First-principles data

crystal; symmetry; functional; remark; result
trigonal Cs4Au6Se5; P31m; r²SCAN+rVV10; -; "mean atoms-in-molecules (AIM) basin volume for Cs 37.7 Å^3; mean atoms-in-molecules (AIM) basin volume for Au 31.9 Å^3; mean atoms-in-molecules (AIM) basin volume for Se 32.1 Å^3"
rhombohedral Sr2Ag12Al5; R-3m; DFT (r2SCAN); -; "CIELAB lightness 87; redness (a*) 1; CIE b* 6; C*_ab 6"
Sr2AuGa3; P-6m2; DFT (r2SCAN); -; computed band gap 0.0 eV
C34H35N3O2; P1; r²SCAN+rVV10; -; "n(C 2p) per atom summed over filled states 2.8; carbon 2p band centre (filled states only, valence band top at zero) -4.86 eV; n(H 1s) per atom summed over filled states 0.7; hydrogen 1s band centre (filled states only, valence band top at zero) -5.53 eV; n(O 2p) per atom summed over filled states 4.6; oxygen 2p band centre (filled states only, valence band top at zero) -3.50 eV"
tetragonal Sc5PdIn4; P4/mmm; DFT (r2SCAN); -; "real part of the relative permittivity at 633 nm 2.8; Im(ε) at 633 nm 15"
hexagonal Ca6MnN5; P6_3/mcm; DFT (r2SCAN); -; "ratio of bulk to shear moduli (K/G) 1.99; speed of sound (longitudinal) 6.85 km s⁻¹; S-wave velocity V_S 3.76 km s⁻¹; mean sound speed 4.19 km s⁻¹; Debye temperature 485 K; minimum lattice thermal conductivity 1.2 W/(m·K)"
tetragonal Rb2MnI5; I4mm; r²SCAN+U+rVV10 shifted to the HSE06 gap; -; "long-wavelength refractive index 3.44; electronic contribution to the dielectric constant 11.8; refractive index at a wavelength of 589 nm 1.40; long-wavelength Δn 1.718; double refraction for 589 nm light 0.520; direct-transition absorption onset at α = 1 × 10⁴ cm⁻¹ 0.44 eV"
Na2UO4; Pccn; DFT (r2SCAN); -; computed direct gap E_g,dir with spin-orbit coupling included 1.83 eV
Ni9Sn2Ge; P4/mmm; DFT (r2SCAN); -; "Ni-3d N(E_F) per eV per Ni atom 0.59; Sn-5s N(E_F) per eV per Sn atom 0.006; Sn-5p N(E_F) per eV per Sn atom 0.066; Ge-4s N(E_F) per eV per Ge atom 0.001; Ge-4p N(E_F) per eV per Ge atom 0.066"
monoclinic Cs4AmF10; C2/m; DFT (r2SCAN); -; "magnitude of the Am spin magnetic moment with spin-orbit coupling 3.59 Bohr magnetons; spin contribution to the total magnetic moment with SOC 2.83 μB per formula unit"
monoclinic La2PdGa2; C2/m; DFT (r2SCAN); -; "n(La 5d) per atom summed over filled states 2.2; centroid of the occupied La 5d PDOS (E_F = 0) -2.08 eV; n(La 4f) per atom summed over filled states 0.2; centroid of the occupied La 4f PDOS (E_F = 0) -1.66 eV; n(Pd 4d) per atom summed over filled states 9.2; centroid of the occupied Pd 4d PDOS (E_F = 0) -3.56 eV"
cubic ScFe4Zn; F-43m; DFT (r2SCAN); -; "unscreened plasma frequency 3.68 eV; √⟨v_F²⟩ 4.18 ×10⁵ m/s; product of resistivity and mean free path 18.6 ×10⁻¹⁶ Ω m²; degree of transport spin polarisation 64 %"
orthorhombic Y3S4; Cmmm; DFT (r2SCAN); -; "modulus of elasticity in shear 44.8 GPa; elastic modulus 110 GPa; Poisson ratio 0.23; theoretical density 3.90 g cm⁻³; bulk modulus (K) 67.4 GPa; universal anisotropy factor A_U 0.56"
hexagonal NbRhGa; P-62m; DFT (r2SCAN); -; "ε_2^inter(3 eV) 18; ε_2^inter(5 eV) 14"
monoclinic RbV5Te8; C2/m; hybrid DFT (HSE06); -; computed band gap 0.0 eV
monoclinic Li3MnNbO6; C2; r²SCAN+U; -; site-projected magnetic moment of Mn 2.61 Bohr magnetons
Hf4Zr3Ti; Pmm2; DFT (r2SCAN); -; g(E_F) 0.99 per eV per atom
tetragonal ScFeCoB2; I-4m2; DFT (r2SCAN); -; computed band gap 0.0 eV
AgSn2Bi; Cmcm; r²SCAN+rVV10; -; "elastic constant C11 82.7 GPa; elastic constant C12 48.5 GPa; elastic constant C13 46.3 GPa; elastic constant C22 90.6 GPa; elastic constant C23 54.9 GPa; elastic constant C33 80.3 GPa"
Sr4Pd2Ag5; P2/m; DFT (r2SCAN); -; "modulus of elasticity in shear 16.6 GPa; elastic modulus 44.2 GPa; Poisson ratio 0.33; theoretical density 6.44 g cm⁻³; bulk modulus (K) 42.7 GPa; universal anisotropy factor A_U 1.0"
tetragonal Zr4MoCu3; P4/mmm; DFT (r2SCAN); -; mean atomic volume 18 Å3/atom
rhombohedral MgGa2Se2S2; R-3m; r²SCAN+rVV10; -; sulfur 3p band centre (filled states only, valence band top at zero) -1.97 eV
tetragonal LaMnCuGe2; I-4m2; DFT (r2SCAN); -; g(E_F) 0.39 per eV per atom
Y4MgPd; F-43m; DFT (r2SCAN); metallic, and in good metals electrons carry most of the heat; "ratio of bulk to shear moduli (K/G) 2.43; speed of sound (longitudinal) 4.05 km s⁻¹; S-wave velocity V_S 2.09 km s⁻¹; mean sound speed 2.34 km s⁻¹; Debye temperature 229 K; minimum lattice thermal conductivity 0.50 W/(m·K)"
monoclinic Mg2Te3; C2/c; r²SCAN+rVV10; -; "electron density-of-states effective mass 0.53 m0; effective conduction band density of states (300 K) 9.8e+18 per cm³; energy of the next conduction band above the lowest one 0.01 eV; m_h* 0.77 m0; density of states effective mass of holes 2.0 m0; effective valence band density of states (300 K) 7e+19 per cm³"
orthorhombic Mg2ZrZn; Pmmm; DFT (r2SCAN); -; "real part of the relative permittivity at 633 nm -0.10; Im(ε) at 633 nm 12"
monoclinic MgCoBr4; C2/m; r²SCAN+U+rVV10; -; magnetization M 0.0 μB/atom
rhombohedral Zr2Au3Zn3; R3m; DFT (r2SCAN); -; "real part of the relative permittivity at 633 nm 1.9; Im(ε) at 633 nm 17"
orthorhombic Y3AsSe6; Cmc2_1; r²SCAN+rVV10; -; "ratio of bulk to shear moduli (K/G) 2.19; speed of sound (longitudinal) 4.07 km s⁻¹; S-wave velocity V_S 2.17 km s⁻¹; mean sound speed 2.42 km s⁻¹; Debye temperature 243 K; minimum lattice thermal conductivity 0.53 W/(m·K)"
monoclinic Na2AcPuSe4; P2/m; r²SCAN+rVV10; -; magnetization M 0.6 μB/atom
orthorhombic BaSrCuGeSi2; Fmmm; DFT (r2SCAN); -; "absorption cross section per unit volume of a small sphere in water from 400 to 700 nm 11 μm²/μm³; absorption cross section per unit volume of a small sphere in water from 700 to 1350 nm 5.0 μm²/μm³"
monoclinic K2InPuCl6; P2_1/c; r²SCAN+rVV10; -; "energy above hull (E_hull) 64 meV atom⁻¹; E_coh per atom 3.71 eV atom⁻¹; theoretical density 3.49 g cm⁻³; heat of formation with spin-orbit effects included -2.093 eV atom⁻¹"